First-principles data

orthorhombic La<sub>2</sub>YNi (space group Pnma) / DFT-r2SCAN / site moments (Y) 0.03 μB